DFT results

Task: estimate the r2SCAN+SOC result for tetragonal ordered MnIn0.5Ga0.5 (No. 123).
Answer: net magnetic moment μ 1.8 μB/atom

Task: estimate the SOGGA result for CdSe (P3121) (remark: without LO-TO splitting).
Answer: top zone-centre optical mode 204 cm⁻¹

Task: estimate the r²SCAN result for tetragonal Zr4Sc (No. 87).
Answer: c-axis resistivity–mean free path product 8.707 10⁻¹⁶ Ω m²

Task: estimate the AFQMC result for CaSiF6 (Fm-3m).
Answer: cohesive energy per atom 5.228 eV/atom

Task: estimate the BEEF-vdW result for 1T-ZrTe2 (No. 164).
Answer: V/N 32 A^3/atom

Q: What does HSE give for rhombohedral ordered GaP0.8Sb0.2 (No. 160) (P = 4.5 GPa)?
A: The calculated min. direct gap is 0.712 eV.

Q: What does PET-OMat-S (machine-learned potential) give for full-Heusler BiAuSr2?
A: The formation enthalpy is -0.9 eV/atom.

Q: What does MACE-MPA-0 (machine-learned potential) give for Zn3InGaS6 (R3m)?
A: The elastic stiffness coefficient c44 is 20.85 GPa, the Hill-averaged Poisson ratio is 0.325, the longitudinal wave speed c_L in a polycrystal is 4.752 km s⁻¹, the shear sound speed (polycrystalline) is 2.419 km s⁻¹ and the Debye temperature derived from elastic moduli is 291.4 K.

Q: What does OFR2 give for cubic WLuF6 (No. 225)?
A: The formation enthalpy is -2.7 eV/atom.

Task: estimate the LAK result for YScAlN3 (P3m1) (-2% uniaxial strain along [0001]).
Answer: hole conductivity effective mass (directional harmonic mean) 0.449 m_e, total energy per atom referenced to zero strain 5.967 meV/atom and uniaxial stress σ (positive in tension) -8.159 GPa

Q: What does HSE give for tetragonal Pd2IrNb3 (No. 123)?
A: The D(E) averaged from about 0.2 eV below to about 0.2 eV above E_F is 0.586 states/eV per atom.

Task: estimate the GGA-PBEsol result for MgZnGa4O8 (F-43m).
Answer: bulk modulus K 181 GPa

Task: estimate the GGA-PBEsol result for trigonal PbCdSeTe (No. 156).
Answer: CBM effective mass 0.23 m_e

Task: estimate the GGA-PBEsol result for trigonal ordered RbLaS0.5Se1.5 (No. 156).
Answer: V/N 32 A^3/atom

Q: What does HSE give for tetragonal TaTl2FrO4 (No. 121)?
A: The formation enthalpy is -1.8 eV/atom.

Q: What does DD-r2SCANH give for CsYLuF7 (Amm2) (on the lattice of CsLuScF7)?
A: The calculated energy band gap is 12.0 eV.

Task: estimate the r²SCAN result for Ca3Sb2S4Te2 (R-3m) (remark: doubtful: it includes the strain energy of another functional's geometry).
Answer: formation enthalpy -1.4 eV/atom

Q: What does GGA-PBEsol give for hexagonal AlPd2La (No. 194)?
A: The V/N is 20 A^3/atom.

Task: estimate the TPSSh result for cubic Ca3NF3 (No. 221).
Answer: calculated min. direct gap 3.149 eV

Task: estimate the rVV10 result for triclinic V2O5 (No. 2) (ε = +2% along [100], all other strain components zero) (remark: doubtful).
Answer: shortest center-to-vertex distance in the O coordination polyhedron 1.599 Å

Q: What does PBEsol0 give for triclinic FeInF6 (No. 2) ([11-20] axis strained uniaxially by -0.5%)?
A: The largest local spin magnetic moment μ_spin is 4.267 Bohr magnetons.

Task: estimate the r²SCAN result for monoclinic Bi2GaScS6 (No. 6) (remark: without LO-TO splitting).
Answer: top zone-centre optical mode 355 cm⁻¹

Task: estimate the PET-OMat-S (machine-learned potential) result for BaSrTiTe2Se2 (P21).
Answer: frequency of the highest optical mode at Γ in the computed cell 353.9 cm⁻¹

Task: estimate the HISS result for Cs4Zn2SnSi (Amm2).
Answer: calculated energy band gap 0.9 eV

Task: estimate the HSE12 result for hexagonal PdPt (No. 187).
Answer: V/N 15 A^3/atom

Task: estimate the r2SCAN+rVV10 result for 1T-TiS2 (No. 164) ([11-20] axis strained uniaxially by +2%).
Answer: total energy per atom referenced to zero strain 3.160 meV/atom and uniaxial stress σ (positive in tension) 2.816 GPa

Task: estimate the HSE result for trigonal Mo3TiSi2C6 (No. 156) ([0001] axis strained uniaxially by +1.5%).
Answer: calculated energy band gap 0.0 eV

Q: What does GGA-PBEsol give for monoclinic Al2In2N3Sb (No. 6) ((100) in-plane biaxial strain of +3%, no out-of-plane cell relaxation) (remark: without LO-TO splitting)?
A: The top zone-centre optical mode is 669 cm⁻¹.

Q: What does PET-OMat-S (machine-learned potential) give for tetragonal NiRhY2 (No. 123) (remark: without LO-TO splitting)?
A: The top zone-centre optical mode is 204 cm⁻¹.

Q: What does r²SCAN give for cubic SnCaF6 (No. 225)?
A: The ε(0) is 4.

Task: estimate the GGA-PBEsol result for monoclinic TiCs2F4Cl2 (No. 12) (+1.6% biaxial strain parallel to (001)).
Answer: lowest zone-center optical phonon frequency (negative if imaginary) 41.00 cm⁻¹, ε_∞ (isotropic average) 2.368 and mean long-wavelength refractive index 1.539

Q: What does r2SCAN+D3(BJ)+SOC give for ZnTe (-0.5% biaxial strain parallel to (001))?
A: The total energy per atom referenced to zero strain is 0.306 meV/atom and the mean biaxial stress (tension positive) is -0.351 GPa.